* NbSiSb(100) surface in P4/nmm, 9.1 Å thick film: DFT-HSE06 (remark: doubtful: it includes the strain energy of another functional's geometry) surface energy γ 1.82 J/m2
* MgHfN₂(10-10) surface in R-3m, 3.7 Å thick film: HSE03 (remark: doubtful: it includes the strain energy of another functional's geometry) surface energy γ 2.16 J/m2
* FeCo₅Ni₁₂(010) surface in Cmmm, 10.5 Å thick film: DFT-PBEsol surface energy γ 2.59 J/m2
* Sc₃Mo₄(100) surface in I4/mmm, 7.9 Å thick film: BEEF-vdW (remark: doubtful: it includes the strain energy of another functional's geometry) surface energy γ 2.16 J/m2